## triclinic Ir4Sb3AsTe4 (No. 1)
r2SCAN0 results
remark: doubtful: it includes the strain energy of another functional's geometry
alloy formation enthalpy from the Pca21 parent compounds IrAsTe and IrSbTe: 20.21 meV atom⁻¹